Calculated properties

formula	case	method	remark	q<sub>stable</sub> at E<sub>F</sub> = E<sub>V</sub>(monolayer WSe<sub>2</sub>) [e]	lowest-energy charge state when the Fermi level is at the conduction band edge of the WSe<sub>2</sub> monolayer [e]
(V_O + 2H) defect near the interface of amorphous Al<sub>2</sub>O<sub>3</sub> with a WSe<sub>2</sub> monolayer	1.7 Å from interface 1 on the amorphous Al<sub>2</sub>O<sub>3</sub> side	TASK	one site in one model; shallow levels aren't counted; includes a wider rearrangement of the stack	2	0.00